| crystal | system | theory | remark | result |
|---|---|---|---|---|
| dried amorphous SiO₂ substrate with exposed, strained silicon sites and 1.4 × 10¹⁴ free OH groups per cm² | C atom (bonded to 3 H and Al; one of 2 alike) of intact adsorbed AlMe2Cl, surface coverage 0.69 nm⁻² | r2SCAN ΔSCF on r2SCAN+rVV10 geometries | not checked against measurements; one small patch, and a learned potential made the glass; the surface is metastable, as it has a lower form; at best metastable, as a reacted form is lower | C 1s core-level shift (CLS) referenced to C coordinated by 3 H and Al in the free AlMe2Cl molecule -0.50 eV; initial-state part of the C 1s shift (relative to C bonded to 3 H and Al in gaseous AlMe2Cl) 0.14 eV; final-state (screening) part of the C 1s shift (relative to C bonded to 3 H and Al in gaseous AlMe2Cl) -0.64 eV |
| bare α-Al2O3(0001) | C atom (bonded to 2 H, C and Al; C-C 1.54 Å, C-Al 2.00 Å) of intact adsorbed AlEt3, coverage 0.73 per nm² | r2SCAN ΔSCF on r2SCAN+rVV10 geometries | not checked against measurements; at best metastable, as a reacted form is lower | C 1s core-level shift vs. C bonded to 2 H, C and Al in gas-phase Al(C2H5)3 -1.14 eV; initial-state part of the C 1s shift (relative to C bonded to 2 H, C and Al in gaseous AlEt3) -0.25 eV; final-state (screening) part of the C 1s shift (relative to C bonded to 2 H, C and Al in gaseous AlEt3) -0.89 eV |